When the Zn-vacancy pair (ZnSi–VSi) in silicon (charge -1, spin 1/2, about Cs symmetry, nucleus: Si with 4 Si at 2.36 to 2.38 Å, 4.01 Å from the atom with the most spin) is calculated with hybrid DFT (HSE06), the local spin population from Voronoi analysis is 0.015 electrons, the PAW-sphere s spin population of the atom is 0.001 electrons and the spin-up minus spin-down p occupation in the atom's PAW sphere is 0.006 electrons.